Relaxed structures from a DFT study of the reaction Zn(C2H5)2(g) + H* → ZnC2H5* + C2H6(g) (exchange with a surface group; the molecule's C atom bonds to the surface group's H atom, and the rest of the molecule stays on the surface) at a surface N adatom on H-covered InN(0001)-2×2 with N adatoms

They can include metastable forms and reference structures, such as a clean host or a free molecule. Learned potentials proposed many of the starting structures, and made any amorphous part.

A slab (B3C4F9H25In48N51Zn), relaxed in r2SCAN+rVV10 with the first 45 atoms held:
141
Lattice="12.2549 0 0 -6.1275 10.6131 0 0 0 30" pbc="T T F"
F 3.507 1.156 6
F 9.5 2.459 6
F -0.753 3.46 6
F -2.62 4.693 6
F 3.373 5.997 6
F 5.375 6.998 6
F 3.507 8.231 6
F -2.754 9.535 6
F -0.753 10.536 6
B 4.085 0 6.457
B -2.042 3.538 6.457
B 4.085 7.075 6.457
H 10.213 0 6.987
H 1.021 1.769 6.987
H 7.149 1.769 6.987
H 4.085 3.538 6.987
H 1.021 5.307 6.987
H 7.149 5.307 6.987
H -2.043 7.075 6.987
H -5.106 8.844 6.987
H 1.021 8.844 6.987
N 4.085 0 7.997
N 10.213 0 7.997
N 1.021 1.769 7.997
N 7.149 1.769 7.997
N -2.042 3.538 7.997
N 4.085 3.538 7.997
N 1.021 5.307 7.997
N 7.149 5.307 7.997
N -2.043 7.075 7.997
N 4.085 7.075 7.997
N -5.106 8.844 7.997
N 1.021 8.844 7.997
In 2.042 0 8.685
In 8.17 0 8.685
In -1.021 1.769 8.685
In 5.106 1.769 8.685
In 2.042 3.538 8.685
In 8.17 3.538 8.685
In -1.021 5.307 8.685
In 5.106 5.307 8.685
In -4.085 7.075 8.685
In 2.042 7.075 8.685
In -1.021 8.844 8.685
In 5.106 8.844 8.685
N 8.165 0.003 10.835
N 5.109 1.784 10.835
N 11.218 1.765 10.839
N 2.057 3.559 10.844
N -1.012 5.318 10.834
N 5.091 5.306 10.845
N -4.081 7.072 10.836
N 2.049 7.061 10.846
N 5.106 8.845 10.838
N -4.079 10.596 10.839
N 8.156 3.529 10.852
N -1.023 8.831 10.85
In 4.103 0.012 11.536
In 1.021 1.766 11.479
In -2.042 3.558 11.532
In 7.128 5.305 11.534
In 1.029 8.827 11.531
In 7.131 1.764 11.571
In 4.107 3.535 11.586
In 1.007 5.32 11.581
In -2.038 7.06 11.57
In 4.09 7.083 11.576
In 7.137 8.839 11.551
In 4.086 10.6 11.552
N 1.017 1.76 13.599
N 4.125 0.03 13.705
N 7.113 1.752 13.733
N -2.039 3.584 13.699
N 0.987 5.325 13.748
N 7.101 5.307 13.67
N -2.037 7.042 13.732
N 1.041 8.806 13.664
N 7.137 8.84 13.7
N 4.087 10.599 13.702
N 4.125 3.526 13.756
N 4.106 7.11 13.754
In 2.05 0.016 14.314
In -1.01 1.784 14.312
In 2.032 3.512 14.298
In 8.148 3.552 14.343
In 8.149 7.05 14.362
In -0.996 8.837 14.352
In 2.03 10.58 14.365
In 5.099 5.33 14.478
In 2.059 7.076 14.459
In 5.128 8.88 14.513
In 5.108 1.763 14.562
In -1.033 5.304 14.552
N 2.059 0.052 16.427
N -0.982 1.809 16.425
N 2.008 3.46 16.392
N 8.109 3.57 16.456
N 8.113 7.007 16.482
N -0.956 8.816 16.469
N 2.011 10.524 16.486
N 2.078 7.05 16.615
N 5.071 5.35 16.651
N 5.179 8.967 16.733
N 5.109 1.758 16.895
N -1.048 5.301 16.878
In 10.148 0.163 17.247
In 1.008 1.743 17.213
In -4.932 8.869 17.247
In 7.314 1.745 17.293
In 10.104 3.405 17.279
In 3.95 3.631 17.294
In 1.145 5.226 17.27
In 7.137 5.283 17.333
In -2.144 7.209 17.292
In 1.019 8.806 17.334
In -2.104 10.459 17.286
In 4.107 7.149 17.453
N 9.203 1.766 18.525
N -3.072 8.852 18.529
N 2.55 4.5 18.932
H 1.025 1.786 18.986
H 2.074 3.614 19.147
H 7.311 5.186 19.078
H 0.925 8.855 19.091
H 9.213 1.757 19.544
H -3.084 8.854 19.549
C 4.099 7.651 19.602
H 4.245 8.739 19.618
H 3.081 7.522 19.992
H 6.158 7.197 20.152
H 5.064 5.888 20.482
C 5.141 6.982 20.491
Zn 2.515 5.357 20.569
H 5.07 7.306 21.535
H 0.503 7.439 21.558
H -0.07 5.894 22.176
C 2.102 6.129 22.279
C 0.672 6.682 22.329
H 2.823 6.927 22.476
H 2.247 5.38 23.063
H 0.452 7.149 23.294

A slab (B3C4F9H25In48N51Zn), relaxed in r2SCAN+rVV10 with the first 45 atoms held:
141
Lattice="12.2549 0 0 -6.1275 10.6131 0 0 0 30" pbc="T T F"
F 3.507 1.156 6
F 9.5 2.459 6
F -0.753 3.46 6
F -2.62 4.693 6
F 3.373 5.997 6
F 5.375 6.998 6
F 3.507 8.231 6
F -2.754 9.535 6
F -0.753 10.536 6
B 4.085 0 6.457
B -2.042 3.538 6.457
B 4.085 7.075 6.457
H 10.213 0 6.987
H 1.021 1.769 6.987
H 7.149 1.769 6.987
H 4.085 3.538 6.987
H 1.021 5.307 6.987
H 7.149 5.307 6.987
H -2.043 7.075 6.987
H -5.106 8.844 6.987
H 1.021 8.844 6.987
N 4.085 0 7.997
N 10.213 0 7.997
N 1.021 1.769 7.997
N 7.149 1.769 7.997
N -2.042 3.538 7.997
N 4.085 3.538 7.997
N 1.021 5.307 7.997
N 7.149 5.307 7.997
N -2.043 7.075 7.997
N 4.085 7.075 7.997
N -5.106 8.844 7.997
N 1.021 8.844 7.997
In 2.042 0 8.685
In 8.17 0 8.685
In -1.021 1.769 8.685
In 5.106 1.769 8.685
In 2.042 3.538 8.685
In 8.17 3.538 8.685
In -1.021 5.307 8.685
In 5.106 5.307 8.685
In -4.085 7.075 8.685
In 2.042 7.075 8.685
In -1.021 8.844 8.685
In 5.106 8.844 8.685
N 8.176 0.012 10.835
N 5.11 1.779 10.834
N 11.224 1.761 10.849
N 8.167 3.524 10.845
N 2.05 3.55 10.836
N -1.015 5.316 10.834
N 5.093 5.297 10.848
N -4.077 7.087 10.835
N 2.041 7.059 10.848
N -1.032 8.835 10.845
N 5.109 8.849 10.834
N -4.087 10.6 10.849
In 4.096 0.014 11.544
In 1.022 1.77 11.513
In -2.036 3.554 11.543
In 7.147 5.305 11.506
In 1.021 8.842 11.506
In 7.131 1.77 11.572
In 4.092 3.523 11.578
In 1.005 5.305 11.578
In -2.033 7.062 11.573
In 4.092 7.087 11.551
In 7.13 8.843 11.569
In 4.092 10.597 11.569
N 1.025 1.775 13.643
N 7.149 5.309 13.63
N 1.022 8.846 13.63
N 4.112 0.035 13.712
N 7.114 1.77 13.732
N 4.099 3.506 13.742
N -2.026 3.579 13.711
N 0.985 5.302 13.74
N -2.024 7.047 13.732
N 4.104 7.108 13.724
N 7.111 8.841 13.729
N 4.1 10.578 13.729
In 2.044 0.011 14.337
In -1.012 1.776 14.336
In 2.034 3.524 14.383
In 8.163 3.558 14.356
In 5.129 5.308 14.361
In 2.032 7.095 14.358
In 8.161 7.056 14.362
In -1 8.849 14.358
In 2.03 10.595 14.362
In 5.109 1.767 14.571
In -1.025 5.308 14.57
In 5.106 8.844 14.566
N 2.031 0.029 16.455
N -0.992 1.774 16.454
N 2.014 3.49 16.514
N 8.144 3.588 16.472
N 5.166 5.304 16.479
N 8.146 7.027 16.475
N 2.01 7.124 16.474
N -0.964 8.849 16.475
N 2.012 10.568 16.475
N 5.111 1.771 16.882
N -1.023 5.312 16.88
N 5.109 8.85 16.896
In 1.001 1.736 17.214
In 10.123 0.144 17.301
In 7.313 1.774 17.302
In 10.128 3.405 17.31
In 4.016 3.677 17.325
In 1.175 5.318 17.325
In 7.155 5.308 17.305
In 4.005 6.938 17.289
In -2.121 7.22 17.303
In -4.937 8.839 17.301
In 1.022 8.848 17.303
In -2.116 10.475 17.312
N 9.193 1.772 18.55
N -3.062 8.849 18.55
N 3.074 5.327 18.555
H 0.966 1.671 19.008
H 7.19 5.32 19.062
H 1.035 8.855 19.061
H -0.451 4.057 19.346
H 3.75 1.66 19.367
H 9.195 1.779 19.569
H 3.111 5.393 19.573
H -3.055 8.853 19.569
Zn 1.818 3.167 20.043
H 5.073 3.753 20.025
H 0.662 6.27 19.996
C 3.524 2.22 20.291
C 0.135 4.157 20.276
C 4.77 2.982 20.742
C 0.145 5.622 20.713
H -0.864 6.029 20.842
H 5.635 2.325 20.889
H 3.29 1.429 21.018
H -0.434 3.559 21.001
H 4.6 3.503 21.687
H 0.666 5.753 21.664

A slab (B3C4F9H25In48N51Zn), relaxed in r2SCAN+rVV10 with the first 45 atoms held:
141
Lattice="12.2549 0 0 -6.1275 10.6131 0 0 0 30" pbc="T T F"
F 3.507 1.156 6
F 9.5 2.459 6
F -0.753 3.46 6
F -2.62 4.693 6
F 3.373 5.997 6
F 5.375 6.998 6
F 3.507 8.231 6
F -2.754 9.535 6
F -0.753 10.536 6
B 4.085 0 6.457
B -2.042 3.538 6.457
B 4.085 7.075 6.457
H 10.213 0 6.987
H 1.021 1.769 6.987
H 7.149 1.769 6.987
H 4.085 3.538 6.987
H 1.021 5.307 6.987
H 7.149 5.307 6.987
H -2.043 7.075 6.987
H -5.106 8.844 6.987
H 1.021 8.844 6.987
N 4.085 0 7.997
N 10.213 0 7.997
N 1.021 1.769 7.997
N 7.149 1.769 7.997
N -2.042 3.538 7.997
N 4.085 3.538 7.997
N 1.021 5.307 7.997
N 7.149 5.307 7.997
N -2.043 7.075 7.997
N 4.085 7.075 7.997
N -5.106 8.844 7.997
N 1.021 8.844 7.997
In 2.042 0 8.685
In 8.17 0 8.685
In -1.021 1.769 8.685
In 5.106 1.769 8.685
In 2.042 3.538 8.685
In 8.17 3.538 8.685
In -1.021 5.307 8.685
In 5.106 5.307 8.685
In -4.085 7.075 8.685
In 2.042 7.075 8.685
In -1.021 8.844 8.685
In 5.106 8.844 8.685
N 8.176 0.011 10.838
N 5.109 1.778 10.835
N 11.223 1.76 10.845
N 8.168 3.523 10.846
N 2.05 3.552 10.837
N -1.016 5.313 10.834
N 5.093 5.299 10.848
N -4.078 7.088 10.834
N 2.04 7.061 10.847
N -1.03 8.836 10.849
N 5.11 8.85 10.834
N -4.087 10.599 10.846
In 4.092 0.014 11.544
In 1.021 1.769 11.505
In -2.034 3.551 11.547
In 7.147 5.306 11.505
In 4.091 7.089 11.55
In 1.022 8.841 11.514
In 7.131 1.77 11.57
In 4.093 3.524 11.576
In 1.004 5.308 11.576
In -2.035 7.059 11.569
In 7.132 8.844 11.573
In 4.095 10.598 11.57
N 1.023 1.773 13.629
N 7.15 5.31 13.629
N 1.025 8.842 13.645
N 4.104 0.037 13.715
N 7.112 1.77 13.732
N 4.102 3.507 13.74
N -2.023 3.571 13.716
N 0.985 5.309 13.739
N -2.027 7.04 13.73
N 4.103 7.111 13.722
N 7.114 8.843 13.733
N 4.107 10.582 13.73
In -1.01 8.846 14.342
In 2.034 0.021 14.352
In -1 1.773 14.355
In 2.029 3.52 14.366
In 8.163 3.56 14.352
In 5.129 5.313 14.356
In 2.04 7.088 14.371
In 8.159 7.056 14.364
In 2.039 10.602 14.352
In 5.106 1.766 14.566
In -1.025 5.303 14.57
In 5.108 8.844 14.569
N 2.015 0.051 16.469
N -0.965 1.77 16.471
N 2.011 3.489 16.481
N 8.145 3.589 16.469
N 5.165 5.313 16.472
N 8.143 7.027 16.479
N 2.023 7.115 16.502
N -0.986 8.845 16.462
N 2.026 10.581 16.471
N 5.11 1.767 16.898
N -1.022 5.307 16.882
N 5.11 8.847 16.881
In 1.009 8.862 17.221
In 10.14 0.144 17.312
In 1.019 1.766 17.304
In 7.317 1.78 17.303
In 10.134 3.4 17.298
In 4.006 3.68 17.287
In 1.18 5.296 17.326
In 7.151 5.306 17.303
In 4.02 6.936 17.326
In -2.126 7.213 17.311
In -4.942 8.846 17.296
In -2.132 10.476 17.303
N 9.196 1.777 18.548
N -3.067 8.848 18.547
N 3.079 5.292 18.56
H 0.999 8.86 19.019
H 1.019 1.765 19.062
H 7.145 5.301 19.061
H -0.22 6.014 19.427
H 4.066 8.534 19.417
H 9.21 1.779 19.567
H 3.126 5.212 19.576
H -3.076 8.838 19.566
Zn 1.849 7.405 20.085
C 0.211 6.364 20.381
C 3.56 8.323 20.375
H -1.067 8.122 20.586
H 2.65 10.295 20.6
H 0.436 5.448 20.938
H 4.256 7.677 20.921
C -0.856 7.187 21.115
C 3.368 9.652 21.117
H -1.806 6.653 21.223
H 4.299 10.22 21.219
H -0.523 7.459 22.12
H 2.979 9.488 22.125

A slab (B3C2F9H19In48N51Zn), relaxed in r2SCAN+rVV10 with the first 45 atoms held:
133
Lattice="12.2549 0 0 -6.1275 10.6131 0 0 0 30" pbc="T T F"
F 3.507 1.156 6
F 9.5 2.459 6
F -0.753 3.46 6
F -2.62 4.693 6
F 3.373 5.997 6
F 5.375 6.998 6
F 3.507 8.231 6
F -2.754 9.535 6
F -0.753 10.536 6
B 4.085 0 6.457
B -2.042 3.538 6.457
B 4.085 7.075 6.457
H 10.213 0 6.987
H 1.021 1.769 6.987
H 7.149 1.769 6.987
H 4.085 3.538 6.987
H 1.021 5.307 6.987
H 7.149 5.307 6.987
H -2.043 7.075 6.987
H -5.106 8.844 6.987
H 1.021 8.844 6.987
N 4.085 0 7.997
N 10.213 0 7.997
N 1.021 1.769 7.997
N 7.149 1.769 7.997
N -2.042 3.538 7.997
N 4.085 3.538 7.997
N 1.021 5.307 7.997
N 7.149 5.307 7.997
N -2.043 7.075 7.997
N 4.085 7.075 7.997
N -5.106 8.844 7.997
N 1.021 8.844 7.997
In 2.042 0 8.685
In 8.17 0 8.685
In -1.021 1.769 8.685
In 5.106 1.769 8.685
In 2.042 3.538 8.685
In 8.17 3.538 8.685
In -1.021 5.307 8.685
In 5.106 5.307 8.685
In -4.085 7.075 8.685
In 2.042 7.075 8.685
In -1.021 8.844 8.685
In 5.106 8.844 8.685
N 8.177 0.013 10.836
N 5.11 1.776 10.835
N 11.222 1.76 10.847
N 8.169 3.522 10.847
N 2.05 3.55 10.836
N -1.018 5.314 10.835
N 5.095 5.298 10.847
N -4.077 7.088 10.836
N 2.041 7.061 10.847
N -1.033 8.836 10.847
N 5.11 8.852 10.835
N -4.087 10.598 10.847
In 4.093 0.013 11.547
In 1.02 1.767 11.505
In -2.035 3.551 11.547
In 7.149 5.305 11.505
In 4.093 7.089 11.547
In 1.02 8.844 11.505
In 7.131 1.769 11.574
In 4.094 3.522 11.573
In 1.003 5.306 11.573
In -2.034 7.06 11.574
In 7.131 8.844 11.574
In 4.093 10.598 11.574
N 1.022 1.77 13.63
N 7.152 5.309 13.629
N 1.022 8.849 13.629
N 4.105 0.035 13.719
N 7.112 1.769 13.736
N 4.103 3.506 13.736
N -2.022 3.572 13.719
N 0.984 5.305 13.735
N -2.024 7.044 13.736
N 4.106 7.11 13.718
N 7.112 8.843 13.736
N 4.102 10.581 13.736
In 2.035 7.097 14.349
In 2.035 0.02 14.355
In -1 1.772 14.355
In 2.031 3.517 14.361
In 8.164 3.558 14.355
In 5.129 5.31 14.351
In 8.16 7.056 14.364
In -1 8.849 14.355
In 2.031 10.595 14.365
In 5.105 1.767 14.568
In -1.023 5.305 14.569
In 5.106 8.843 14.568
N 2.016 0.048 16.472
N -0.966 1.769 16.472
N 2.011 3.482 16.477
N 8.147 3.588 16.472
N 5.171 5.309 16.468
N 8.145 7.027 16.48
N 2.013 7.132 16.466
N -0.966 8.85 16.472
N 2.013 10.567 16.481
N 5.106 1.773 16.9
N -1.018 5.309 16.898
N 5.106 8.845 16.898
In 10.13 0.144 17.301
In 1.019 1.764 17.303
In 7.314 1.774 17.301
In 10.134 3.397 17.301
In 4.001 3.689 17.292
In 1.195 5.31 17.289
In 7.152 5.306 17.303
In 4.001 6.93 17.289
In -2.121 7.222 17.3
In -4.94 8.845 17.3
In 1.02 8.846 17.302
In -2.125 10.475 17.302
N 9.194 1.773 18.551
N 3.066 5.311 18.56
N -3.061 8.848 18.551
H 1.022 1.77 19.063
H 7.132 5.301 19.063
H 1.028 8.817 19.063
H 9.195 1.773 19.57
H -3.061 8.849 19.57
Zn 3.05 5.374 20.367
C 3.022 5.49 22.28
H 2.147 7.488 22.452
H 3.902 7.479 22.509
H 2.143 4.945 22.639
H 3.89 4.948 22.669
C 3.011 6.926 22.814
H 2.977 6.95 23.907
